1. V3C2Si (space group P63/mmc, no. 194), As_Si defect, substitution level 1/8: mBEEF (remark: doubtful: it includes the strain energy of another functional's geometry) energy of substitution 0.2 eV
2. ZrCo6Ge6 (space group Immm), As substituting for Ge (site 3 of 3), 1 in 12: vdW-DF3-opt1 (remark: doubtful: it includes the strain energy of another functional's geometry) energy of substitution 0.2 eV
3. silver cadmium aluminum oxide AgCd2AlO4 (space group I-42m, no. 121), Bi_Cd defect, substitution level 1/8: PBEsol energy of substitution 0.3 eV
4. Ca2Ir4InGe3 (space group C222), Co substituting for Ir (site 1 of 3), 1 in 12: SevenNet-l3i5 (machine-learned potential) energy of substitution 0.6 eV
5. magnesium cadmium mercury telluride MgCd2HgTe4 (space group Pm, no. 6), Ag_Mg defect, substitution level 1/4: r2SCAN (remark: doubtful) energy of substitution 2.4 eV
6. Bi2Si3O9 (space group P63/m, no. 176), K_Bi defect, substitution level 1/4: PBEsol energy of substitution 1.9 eV
7. ilmenite-type MgGeO3 (space group R-3), Sn substituting for Mg, 1 in 8: vdW-DF3-opt1 energy of substitution 5.7 eV
8. Y2TeSe (space group P4mm, no. 99), Cl_Te defect, substitution level 1/8: r2SCAN energy of substitution 0.0 eV
9. AlInCu2Ni2Ti2 (space group P-4m2, no. 115), Ta_Ti defect (14-fold site), substitution level 1/8: PET-MAD-S 1.6 (machine-learned potential) energy of substitution 0.9 eV
10. titanium nitride Ti4N5 (space group I4/m, no. 87), vanadium at the Ti position, substitution level 1/16: MACE-MPA-0 (machine-learned potential) energy of substitution 1.4 eV
11. lanthanum platinum gallium silicide La2Pt3GaSi4 (space group C222, no. 21), Sr_La defect, substitution level 1/6: HSE06 energy of substitution 1.5 eV
12. chalcopyrite cadmium tin diphosphide (space group I-42d, no. 122), Sc_Cd defect, substitution level 1/8: SOGGA (remark: doubtful: it includes the strain energy of another functional's geometry) energy of substitution -0.8 eV